Calculated properties

With PBEsol, we obtain for WTaC$_2$ (No. 123) a crystal density of 15.22 g/cc, an average nearest-neighbor distance of 2.194 Å, a unit cell dimension a of 3.103 Å, a lattice parameter c of 4.407 Å and a ⟨d$_{NN}$⟩ (W site, 6-fold coordination) of 2.197 Å.

In the lab, CaSi2 (I41/amd) shows a density of 2.58 g/cm³ (α-ThSi2 type, high-pressure high-temperature synthesised form, X-ray diffraction) and a = 4.283, c = 13.53 Å (α-ThSi2 type). Calculations on CaSi$_2$ (No. 141) with PBE yield a crystal density of 2.566 g/cc, an average nearest-neighbor distance of 2.569 Å, a unit cell dimension a of 4.291 Å, a lattice parameter c of 13.53 Å and a ⟨d$_{NN}$⟩ (Ca site, 12-fold coordination) of 3.195 Å.

With PBE, we obtain for Al$_8$Zn$_4$Y (No. 139) a crystal density of 4.231 g/cc, an average nearest-neighbor distance of 2.691 Å, a unit cell dimension a of 9.294 Å, a lattice parameter c of 5.145 Å and a ⟨d$_{NN}$⟩ (Zn site, 10-fold coordination) of 2.717 Å.

With LDA, we obtain for TaWNbAsP2 (Cm) a crystal density of 10.74 g/cc, an average nearest-neighbor distance of 2.487 Å, a unit cell dimension a of 6.540 Å, a b of 6.578 Å, a lattice parameter c of 8.704 Å and a conventional-cell β of 100.8 °.